DFT results

1. AlRe3 in Fm-3m: DFT (PBEsol) Voigt–Reuss–Hill shear modulus 103.5 GPa, E_Hill 280.5 GPa, elastic stiffness constant C11 405.9 GPa, elastic stiffness constant C12 278.7 GPa, elastic stiffness constant C44 143.6 GPa, Poisson's ratio ν_H in the Hill approximation 0.354
2. PtS2 in P-3m1: MACE-MPA-0 (machine-learned potential) (remark: doubtful: it includes the strain energy of another functional's geometry) E_f -0.29 eV per atom [experiment: formation enthalpy -108.8 kJ/mol]